First-principles data

According to PBEsol ΔSCF on r2SCAN+rVV10 geometries, a C atom (bonded to H, C and N; one of 2 alike) of intact adsorbed 1,3-dimethylimidazol-2-ylidene on dried amorphous SiO2 surface with strained, exposed Si and a free OH density of 1.4 nm⁻² (coverage 0.69 per nm²) (remark: not checked against measurements; one small patch, and a learned potential made the glass; the surface is metastable, as it has a lower form) has a core-level C 1s binding-energy shift (relative to C bonded to H, C and N in gaseous IMe) of 1.39 eV.